Calculated properties

Q: What does r2SCAN meta-GGA give for trigonal ordered CdSe0.5Te0.5 (P3m1, trigonal)?
A: The lowest Γ-point phonon frequency excluding acoustic modes (imaginary reported as negative) is 24.18 cm-1.